Q: What does PBEsol give for a (110) slab of Re2 W5 in C2/m (film thickness 4.3 Å)?
A: The surface energy is 3.50 J/m2.